First-principles data

crystal, space group, case, method, remark, result
a-In-Ga-O (cation ratio In:Ga = 3:1), -, "In atom (bonded to 5 O; to 6 O without the defect; 3.83 Å from the defect) at interstitial H (charge -1; as H on metal; nearest metals In at 1.9 Å, In at 2.0 Å, Ga at 2.8 Å, Ga at 3.2 Å and In at 3.4 Å)", DFT (r2SCAN), "not checked against measurements; a learned potential made the glass; usually not the lowest form at this charge; without the cell's charged background, about 0.2 eV higher per unit of positive charge; with the core hole its sign may differ", "In 1s binding energy shift in the initial-state approximation, relative to the In mean in the pristine film 0.20 eV; change in the atom's initial-state In 1s binding energy on introducing the defect -0.02 eV"
cristobalite-like GeSe₂, I-42d, Cl at an interstitial site (Clᵢ), r2SCAN+rVV10 with HSE06 band edges, a lower state may be missing, ZPL (h⁺ capture at q = -1) 1.27 eV; lattice relaxation energy for hole capture by the -1 charge state 0.72 eV; emission bandwidth at 300 K for hole capture by a center of charge -1 0.46 eV